First-principles data

Within r²SCAN, Ca₂AlCrO₅ (space group Ima2) is found to have a bulk modulus K of 149 GPa.

Within r2SCAN+rVV10, CaSnTe₂ (space group R3̄m) is found to have a bulk modulus K of 43 GPa.

GaRuO₄ (space group Cmmm) was studied in r²SCAN, where its bulk modulus K equals 198 GPa.

antifluorite Be₂C was studied in r²SCAN, where its bulk modulus K equals 207 GPa.

Ti₄In₂C (space group Pnnm) was studied in r²SCAN, where its bulk modulus K equals 112 GPa.

O3-NaFeO₂ was studied in r2SCAN+U, where its bulk modulus K equals 128 GPa.

YZrGa₃ (space group Cmcm) was studied in r²SCAN, where its bulk modulus K equals 96 GPa.

Ba₂Bi₂O₅ (space group P2₁/c) was studied in r²SCAN, where its bulk modulus K equals 48 GPa.